Calculated properties

Mn4FeRu (space group Cmmm) by r2SCAN (remark: the magnetic order is undecided) → maximum local magnetic moment 3.66 Bohr magnetons, saturation magnetization 0.00 T, magnitude of the spin polarization at the Fermi level 0.0 %, FM stabilisation energy against the most favourable competing order -267 meV per magnetic atom
MgNiO2 (space group I41/amd) by r2SCAN+U → calculated density 5.19 g/cm3, energy relative to competing phases -4 meV per atom
Cs3TbS3 (space group C2/m) by r2SCAN → formation energy per atom -1.72 eV atom⁻¹
BaCaFe4O7 (space group Cc) by r2SCAN+U → theoretical VBM–CBM gap 1.70 eV
LuMgRh4Bi2 (space group R-3m) by r2SCAN → V/N 17.8 Å3/atom
CsRb2BiF6 (space group R3) by PBEsol → calculated density 4.45 g/cm3
ReO3-type calcium zirconium hexafluoride by r2SCAN → V/N 19.4 Å3/atom
SnO2 (tin(IV) oxide) (space group Cmmm) by HSE06 → theoretical VBM–CBM gap 1.60 eV; vs experimental value: SnO2 (rutile, P42/mnm): band gap = 3.62 eV (298 K)
β-YPS (space group C2/m) by PBE → calculated density 3.92 g/cm3, energy relative to competing phases -17 meV per atom, energy of cohesion 6.80 eV atom⁻¹; vs experimental value: density = 4.02 g/cm³ (β, theoretical (X-ray) density)
CoBrCl (space group Pmn21) by r2SCAN → theoretical VBM–CBM gap 1.27 eV
UOs2Si2 (space group I4/mmm) by PBE → V/N 16.6 Å3/atom
MnNbO4 (space group P-1) by r2SCAN → formation energy per atom -2.56 eV atom⁻¹